At the r2SCAN50+SOC level, CsF<sub>5</sub>Rb<sub>4</sub> [C2/m] shows a theoretical band gap of 11.02 eV.

At the r2SCAN+D3(BJ)-ATM level, Pd<sub>5</sub>Ti<sub>3</sub> [P4/mmm] (-0.8% (110) biaxial strain) shows a theoretical band gap of 0.00 eV.